compound	space group	system	method	result
Hf₂NZr₆	P-3m1	(01-14) surface	r²SCAN	vacuum work function 3.80 eV
B₂MnSc	Pnma	-	r²SCAN	density 4.71 g/cm³; energy above the convex hull of competing phases 62 meV atom⁻¹; atomisation energy per atom 5.52 eV/atom; electronic DOS g(EF) 0.31 per eV per atom
CGa₃Ta₂Zr₃	Cmcm	-	r²SCAN	net magnetization 0.00 Bohr magnetons per atom
Al₆Ga₆O₁₉Sr	P6₃mc	-	r²SCAN	shear modulus 100 GPa; E-modulus 256 GPa
Sc4Ge3	I-43d	(411) surface	r²SCAN	γ_surf 1.55 J/m^2
Bi₃InS₆	P2₁/m	-	r2SCAN+rVV10	volume per atom 24.4 Å^3/atom
Rb₂Se₃V	Fmmm	(111) surface	r2SCAN+rVV10	γ_surf 0.17 J/m^2
Se₄SiY₅	Immm	(103) surface	r²SCAN	vacuum work function 2.97 eV
Pb3SnTe4	Pm-3m	-	HSE	calculated smallest direct band-gap energy Eg,dir 0.36 eV
CdNi12O6(OH)10F4	C2/m	-	r2SCAN+U	volume per atom 8.9 Å^3/atom
Ba2SnS4	P21/c	-	r2SCAN+rVV10	net magnetization 0.00 Bohr magnetons per atom
CrO₉V₃	P6₃/mmc	-	HSE	calculated band gap Eg 3.32 eV
Fe₂MnNi₄Sb₄Ti	P-42m	(101) surface	learned potential, on a structure that it relaxed and DFT didn't	H adsorption energy from a machine-learned potential (geometry optimized with that potential, not DFT) -0.59 eV; adsorption energy of NH₂ predicted by a machine-learned interatomic potential on its own optimized structure, with no DFT optimization -1.32 eV; machine-learning force field (MLFF) ΔE_ads(H) − ΔE_ads(NH₂) after MLFF relaxation with no DFT refinement 0.72 eV
TaW8	I4/mmm	-	r²SCAN	shear modulus 148 GPa; E-modulus 383 GPa
Be₂GeO₄	R-3	(21-31) surface	r²SCAN	γ_surf 1.33 J/m^2
CsLiTe	P4/nmm	(100) surface	band alignment in G0W0 (on r2SCAN's bands)	E_vac − E_VBM at the G0W0 level 5.06 eV; electron affinity from one-shot GW 1.15 eV